DFT results

| compound | space group | case | functional | remark | result |
|---|---|---|---|---|---|
| amorphous multicomponent oxide with In, Ga and Zn cations in a mole ratio of 4:1:1 | - | O atom (bonded to 3 In, 1 Ga and 1 Zn; to 3 In and 1 Ga without the defect; 2.82 Å from the defect) at an O vacancy holding one H (charge -1; as H on metal; the missing O was bonded to 3 In and 1 Zn; nearest metals In at 1.9 Å, Zn at 2.2 Å, In at 2.3 Å, In at 2.5 Å and Ga at 3.2 Å) | HSE06 on r²SCAN geometries | such values missed their lab check; a learned potential made the glass; it may ionize in a larger cell; metals trap two of the electrons, and in HSE06 such forms are almost never as stable as charge +1 | quadrupole coupling C_Q of ¹⁷O -1.94 MHz |
| HfZrO4 | Pc | La on Hf's site next to W on Hf's site, polar orthorhombic phase, Hf and Zr in alternate (001) planes, charge -2, spin 3/2, about C1 symmetry, nucleus: Hf with 7 O at 2.03 to 2.28 Å, 3.78 Å from the atom with the most spin | r²SCAN on HSE06 geometries | hardly checked against measurements for such a metal; the isotropic part lacks core polarization | isotropic ¹⁷⁷Hf hyperfine coupling a 1.60 MHz; axial ¹⁷⁷Hf hyperfine coupling b (A∥ = a + 2b) -0.13 MHz |
| non-polar orthorhombic (Pbcn) HfO2 with La on 3.12% of the cation sites and H on 1.56% of the anion sites | - | stress-free, one quasi-random Hf31LaO63H cell | r²SCAN+rVV10 | - | mean Bader charge of La 2.15 e; mean Bader charge of Hf 2.73 e; mean Bader charge of O -1.37 e; mean Bader charge of H -0.64 e |
| SiH₃N(CH₃)₂* scission to SiH₂N(CH₃)₂* + H* on Si-terminated PtSi (011) (axis convention b < a < c) precovered by 6.3 Cl nm⁻² | - | 1.58 nm² cell | rev-vdW-DF2 | - | Si-H distance in the transition state (breaking bond) 2.17 Å; magnitude of the transition state's imaginary frequency (rigid slab) 259 cm-1; net Bader charge on the adsorbate in the transition state 0.39 e; zero-point correction to the forward barrier 0.01 eV |